First-principles data

When the junction between Zn$_x$Cd$_{1-x}$S (x = 0.25) and ZnS$_{1-x}$Se$_x$ (x = 0.25) (substrate: GaAs(001)) is calculated with HSE06 + SOC, the conduction band offset of ZnS$_{0.75}$Se$_{0.25}$ with respect to Zn$_{0.25}$Cd$_{0.75}$S is 0.748 eV, the valence band offset of Zn$_{0.25}$Cd$_{0.75}$S with respect to ZnS$_{0.75}$Se$_{0.25}$ is -0.312 eV, the calculated band gap E$_g$ of Zn$_{0.25}$Cd$_{0.75}$S is 2.288 eV and the calculated band gap E$_g$ of ZnS$_{0.75}$Se$_{0.25}$ is 2.725 eV.
We ran r2SCAN+rVV10 on the lithium(100)/titanium dioxide (100) [P4$_2$/mnm] interface and found that its shortest interatomic distance across the interface is 1.81 Å and its interfacial dipole is -2.37 eV.
When the scandium monoselenide (100)/Mo$_3$Te$_4$(11-20) interface is calculated with r2SCAN+rVV10, the W$_{sep}$ is 0.58 J m⁻², the shortest interatomic distance across the interface is 2.80 Å and the ΔΦ (ScSe relative to Mo$_3$Te$_4$) is -2.18 eV.
When the junction between KNb$_x$Sb$_{1-x}$O$_3$ (x = 0.5) and silver tantalate (substrate: LSAT(001)) is calculated with a dielectric-dependent hybrid + SOC, the valence band offset of KNb$_{0.5}$Sb$_{0.5}$O$_3$ with respect to AgTaO$_3$ is -1.328 eV, the calculated band gap E$_g$ of KNb$_{0.5}$Sb$_{0.5}$O$_3$ is 5.194 eV and the calculated band gap E$_g$ of AgTaO$_3$ is 3.065 eV.
We ran r2SCAN+rVV10 on the hafnium ditelluride (0001)/monoclinic alumina(100) interface and found that its shortest interatomic distance across the interface is 3.31 Å and its interfacial dipole is -0.06 eV.
We ran r²SCAN on zinc telluride (001) with a terbium overlayer and found that its interfacial energy per unit area (γ$_{int}$) is -2.04 J m⁻².
When the nickel monoboride (111)/SrAu$_2$O$_4$(100) interface is calculated with r2SCAN+rVV10, the shortest interatomic distance across the interface is 1.29 Å and the interfacial dipole is -0.45 eV.
When P4/mmm TiAl(101) on F-43m BAs(110) is calculated with r2SCAN+rVV10, the shortest interatomic distance across the interface is 2.23 Å and the interfacial dipole is -0.39 eV.
When zinc sulfide (001) with an YGa overlayer is calculated with r²SCAN, the interfacial energy per unit area (γ$_{int}$) is -1.47 J m⁻².
When crystalline Zr$_3$AlN$_4$/a-ZrO$_2$, with 4.5 O/nm² at the interface is calculated with r2SCAN with HSE06 band edges (remark: a learned potential made the glass; doubtful), the Schottky barrier height for holes is 4.05 eV.
We ran r2SCAN+rVV10 on the CaGeN$_2$(101)/beryllium oxide (10-10) interface and found that its W$_{sep}$ is 1.53 J m⁻², its shortest interatomic distance across the interface is 1.60 Å and its interfacial dipole is -1.22 eV.
We ran HSE06 + SOC on the junction between In$_x$Al$_{1-x}$N (x = 0.125) and Al$_x$Ga$_{1-x}$N (x = 0.25) (substrate: GaN(0001)) (remark: this method failed a lab check: barrier for holes) and found that its valence band offset of In$_{0.125}$Al$_{0.875}$N with respect to Al$_{0.25}$Ga$_{0.75}$N is -0.301 eV.
We ran a dielectric-dependent hybrid + SOC on β-Al1.25Ga0.75O3/β-Al0.25In0.25Ga1.5O3 on β-Al0.25Ga1.75O3(010) (remark: this method failed a lab check: barrier for holes) and found that its valence band offset of β-Al$_{1.25}$Ga$_{0.75}$O$_3$ with respect to β-Al$_{0.25}$In$_{0.25}$Ga$_{1.5}$O$_3$ is -0.071 eV.
When P63/mmc SrAgP(10-10) on F-43m ZnTe(100) is calculated with r2SCAN+rVV10 with HSE06 band edges, the valence band offset of SrAgP with respect to ZnTe is 0.91 eV and the conduction band offset of SrAgP with respect to ZnTe is -0.18 eV.
When P63/mmc WS2(0001) on Cmcm BaPdS2(110) is calculated with r2SCAN+rVV10, the W$_{sep}$ is 0.37 J m⁻², the shortest interatomic distance across the interface is 3.32 Å and the interfacial dipole is 0.64 eV.
When a TmAu(111) contact on indium germanate (010) is calculated with r2SCAN+rVV10 with HSE06 band edges (remark: this method failed a lab check: a barrier's change between two metals on one substrate; 4f levels left out), the Schottky barrier height for electrons is -0.06 eV and the Schottky barrier height for holes is 3.94 eV.